Calculations on a neutral missing N atom (site 5 of 7) in InGa$_7$N$_7$As (Pm) (32-atom supercell) with r²SCAN yield an electronic density of states near the Fermi level (within about 0.4 eV) of 0.113 states/eV per atom.